1. C₈H₅ClN₄ [P1̄], (001) biaxial strain, ε = +0.5%: r2SCAN+D3(BJ) longest C–neighbour distance in the first coordination sphere 1.471 Å, out-of-plane strain ε_⊥ for the (001) orientation -0.384 %
2. C₁₈H₁₂F₄ [P1̄], ε_[010] = -1%, uniaxial: HSE06+D3 longest C–neighbour distance in the first coordination sphere 1.449 Å, average transverse strain 0.539 %
3. C₄H₂₀Cl₆Ir₂O₆ [P1̄], ε_[100] = -1.5%, uniaxial: HSE06+D3 longest C–neighbour distance in the first coordination sphere 1.090 Å, average transverse strain 0.389 %
4. C₁₆H₄F₆P₂Se₂ [P1̄], pressure: 1.5 GPa: HSE06+D3 longest C–neighbour distance in the first coordination sphere 1.457 Å, change in cell volume -9.593 %
5. Hf5TiC2N4 [C2/m], +1.5% biaxial strain in the (001) plane: DFT (r2SCAN) longest C–neighbour distance in the first coordination sphere 2.268 Å, out-of-plane strain ε_⊥ for the (001) orientation -0.704 %
6. C₅FeSe₅ [C2/c], (100) biaxial strain, ε = +2%: r2SCAN+rVV10 longest C–neighbour distance in the first coordination sphere 1.787 Å
7. Ti2TaMoC3 [P-1], +0.5% biaxial strain in the (010) plane: DFT (r2SCAN) longest C–neighbour distance in the first coordination sphere 2.240 Å, out-of-plane strain ε_⊥ for the (010) orientation -0.336 %
8. CI3F [Pnma]: r2SCAN+D3(BJ) longest C–neighbour distance in the first coordination sphere 1.348 Å
9. C₁₀H₆F₆N₂O₂ [P1̄], pressure: 6 GPa: r2SCAN+D3(BJ) longest C–neighbour distance in the first coordination sphere 1.399 Å, change in cell volume -17.89 %
10. CTe₂ [Pbcn], (001) biaxial strain, ε = -1.6%: HSE06+D3 longest C–neighbour distance in the first coordination sphere 1.896 Å, out-of-plane strain ε_⊥ for the (001) orientation 0.961 %
11. C₅H₈F₄N₂O [C2/c], pressure: 0.5 GPa: r2SCAN+D3(BJ) longest C–neighbour distance in the first coordination sphere 1.543 Å, change in cell volume -3.432 %
12. C₁₈H₁₄O₂Se₂ [P1̄]: HSE06+D3 longest C–neighbour distance in the first coordination sphere 1.424 Å
13. C₈H₁₀N₂O₆ [P1], pressure: 1.5 GPa: HSE06+D3 longest C–neighbour distance in the first coordination sphere 1.315 Å, change in cell volume -7.609 %
14. C24H16F4I2N2 [P-1], -1.2% uniaxial strain along [010]: rVV10 longest C–neighbour distance in the first coordination sphere 1.509 Å
15. C₂₈H₁₆N₂ [C2/c]: HSE06+D3 longest C–neighbour distance in the first coordination sphere 1.428 Å
16. CSe₂ [Pnma], pressure: 8 GPa: HSE06+D3 longest C–neighbour distance in the first coordination sphere 1.683 Å, change in cell volume -39.76 %
17. CF₃I [Cmce]: r2SCAN+D3(BJ) longest C–neighbour distance in the first coordination sphere 1.330 Å
18. C₂₂F₁₄ [C2/m], pressure: 2 GPa: HSE06+D3 longest C–neighbour distance in the first coordination sphere 1.402 Å
19. C9H5N [P-1], at 4 GPa: r2SCAN+D3(BJ) longest C–neighbour distance in the first coordination sphere 1.403 Å, change in cell volume -18.32 %
20. C₁₀H₄N₄S₄ [P2₁/c], pressure: 4 GPa: HSE06+D3 longest C–neighbour distance in the first coordination sphere 1.432 Å, change in cell volume -18.01 %
21. C12H20CoN2O12 [C2/m], at 1.5 GPa: rVV10 longest C–neighbour distance in the first coordination sphere 1.503 Å, change in cell volume -6.445 %
22. CBr2Se4 [Pna21], -1.5% uniaxial strain along [010]: HSE06+D3 longest C–neighbour distance in the first coordination sphere 1.849 Å, average transverse strain 0.358 %
23. C₇H₉NO₂S [P1], (100) biaxial strain, ε = +0.75%: r2SCAN+D3(BJ) longest C–neighbour distance in the first coordination sphere 1.497 Å, out-of-plane strain ε_⊥ for the (100) orientation -0.705 %
24. C₅₂H₃₂N₆ [P1̄]: HSE06+D3 longest C–neighbour distance in the first coordination sphere 1.478 Å
25. C2MgN2Se2 [P21/c], at 4.5 GPa: HSE06+D3 longest C–neighbour distance in the first coordination sphere 1.162 Å, change in cell volume -20.48 %
26. C₂₀H₁₄S₂ [P2₁/c], pressure: 2 GPa: HSE06+D3 longest C–neighbour distance in the first coordination sphere 1.479 Å, change in cell volume -11.54 %
27. C₂₆H₁₆O₂ [P2₁/c], (010) biaxial strain, ε = +3%: r2SCAN+D3(BJ) longest C–neighbour distance in the first coordination sphere 1.446 Å
28. C₁₃H₁₂N₂O₂ [P1̄], (001) biaxial strain, ε = +0.8%: HSE06+D3 (remark: doubtful: a label or description may not fit the structure that was computed) longest C–neighbour distance in the first coordination sphere 1.516 Å
29. Ti₆C₃N₂ [C2/m], (010) biaxial strain, ε = -1%: DFT (r2SCAN) longest C–neighbour distance in the first coordination sphere 2.176 Å, out-of-plane strain ε_⊥ for the (010) orientation 0.519 %
30. C₁₀H₄Cl₄N₂O₂ [C2/c], pressure: 3 GPa: r2SCAN+D3(BJ) longest C–neighbour distance in the first coordination sphere 1.462 Å, change in cell volume -13.95 %
31. ordered Ti₀.₇₅Hf₀.₂₅C [Cmmm], (001) biaxial strain, ε = -3%: DFT (r2SCAN) longest C–neighbour distance in the first coordination sphere 2.231 Å, out-of-plane strain ε_⊥ for the (001) orientation 1.633 %
32. C₈H₈BrNSe₂ [P2₁], pressure: 2 GPa: r2SCAN+D3(BJ) longest C–neighbour distance in the first coordination sphere 1.446 Å, change in cell volume -11.89 %